- amorphous SiO2 with 4.1 OH per nm², etch step (*O)3SiF + CF4(g) → (*O)2SiF2 + *OCF3 (CF4 breaking the Si-O back bond), at the Si that starts bonded to F at 1.58, O at 1.60, O at 1.61 and O at 1.63 Å, whose 1.63 Å bond breaks, 1.45 nm² cell: HSE06-D3(BJ)//r2SCAN+rVV10 (remark: not checked against measurements; one patch of a glass that a learned potential made; one site of one small amorphous model; the reference surface relaxed to a lower form; the surface is metastable, as it has a lower form) energy change on adsorption of the intact reactant (negative if bound) -0.25 eV, ΔE (separated reactants → product) -1.35 eV